Calculated properties

r²SCAN ΔSCF predicts that an In atom (with a share of the trapped electrons; neighbours O at 2.16, 2.18, 2.43 and 2.59 Å; nearest metal Ga at 2.75 Å; 1.73 Å from the defect) at an O vacancy with one H 4.0 Å away (charge -1; as H on metal; the missing O was bonded to 1 In, 1 Ga and 1 Zn; the metals nearest to the vacant site are Ga at 1.4 Å, In at 1.7 Å, Zn at 2.2 Å, Zn at 3.3 Å and In at 3.5 Å) in InGaZnO4 in the amorphous phase (remark: not checked against measurements; a learned potential made the glass; metals trap two of the electrons, and in HSE06 such forms are almost never as stable as charge +1; without the cell's charged background, about 0.2 eV higher per unit of positive charge) has an In 3d core-level binding energy shift relative to the In average in the defect-free film of -0.12 eV.

ωB97M-V//r²SCAN+rVV10 with a CCSD(T) cluster correction gives the reaction O-Si(nPr)Cl2* + H2O + H2O → O-Si(nPr)Cl(OH)* + HCl + H2O (co-reactant's ligand exchange; following O-H* + Si(nPr)Cl3 → O-Si(nPr)Cl2* + HCl; the grafted Si is bonded to one O of the surface) on α-cristobalite SiO2(101) with 4.9 single Si-OH groups per nm² (1.63 nm² supercell) (remark: r2SCAN+rVV10 missed its lab check on barriers; a higher saddle may lie on the way; a lower path may exist) an Ea, largest rise from a local minimum to a saddle point of 1.05 eV, an ETS − E(separated reactants) of -0.05 eV and a reverse activation barrier, largest minimum-to-saddle rise of 0.91 eV.

r²SCAN on r²SCAN+rVV10 geometries predicts that a C atom (bonded to 3 H and C; one of 4 alike) of intact adsorbed Zr(NEtMe)4 on bare Cu(111) surface (adsorbed at an areal density of 0.67/nm²) (remark: the hole is probably overscreened in this small cell; a charge-transfer final state, so the main line may lie higher) has a Q_Bader of C (final state, incl. core-hole charge) of -1.13 e and a change in adsorbate Bader electron population from the ground state to the core-hole state (overestimates electron transfer) of 0.61.

r²SCAN+rVV10//rev-vdW-DF2 predicts that CHC adsorbed on Rh(211) with an O precoverage of 19.7 nm⁻² (supercell area of 1.07 nm²) (remark: the same calculation in rev-vdW-DF2 missed its lab check on clean surfaces; the surface itself rearranges; the energy of spin polarization is rev-vdW-DF2's; the layer rearranges into a higher form than its reference, and a lower one may exist; an adsorbed state may be short-lived; may include a further rebuilding of the surface; the slab's lower magnetic state isn't used) has a reaction energy of formation from gaseous CH4 and gaseous H2 of 3.70 eV and a coverage-induced change in adsorption energy from the clean surface (positive if weaker) of 2.11 eV.